AuSn3Sb (P21/c) by WC (remark: doubtful: it includes the strain energy of another functional's geometry) → formation energy 0.01 eV/atom
Ta₁₀Ge₅Si (I422, #97) by r2SCAN → formation energy -0.45 eV/atom
TaSnS₄ (P2₁/m, #11) by HSE06+D3(BJ) (remark: doubtful: it includes the strain energy of another functional's geometry) → formation energy -0.90 eV/atom
V₃W₃Mo₂ (Immm, #71) by r2SCAN → formation energy -0.10 eV/atom
LaScZnIn (P4₂/mmc, #131) by TM → formation energy -0.27 eV/atom
Hg₃Mg₆SeS₅Te₃ (P31m, #157) by r2SCAN → formation energy -1.02 eV/atom
AlInGa₁₀P₈As₄ (Cm, #8) by SevenNet-0 (machine-learned potential) → formation energy -0.40 eV/atom
MgGePAs (I2₁2₁2₁, #24) by PET-MAD-S 1.6 (machine-learned potential) → formation energy -0.37 eV/atom
ZrTiSe₂Te₂ (P2/m, #10) by HSE06+D3(BJ) (remark: doubtful: it includes the strain energy of another functional's geometry) → formation energy -1.13 eV/atom
RhNiSi₄ (R3̄m, #166) by r2SCAN+rVV10 → formation energy -0.44 eV/atom
ScZr₂Bi (Cmcm, #63) by BEEF-vdW (remark: doubtful: it includes the strain energy of another functional's geometry) → formation energy -0.34 eV/atom
Ba₄As (Pm3̄m, #221) by HSE06 → formation energy -0.56 eV/atom